Task: estimate the rev-vdW-DF2//r2SCAN+rVV10 result for the etch step *CoCl2 + *Cl → CoCl3(g) (the Co is an adatom, and takes Cl from the terrace) on Cl-covered Co(0001) (7.1 Cl atoms per nm² on the terrace) (A = 0.84 nm² per surface cell) (remark: not checked against measurements).
Answer: reaction energy (to the adsorbed products, before desorption) 0.00 eV and reaction energy (to the adsorbed product in its lowest form found) -0.67 eV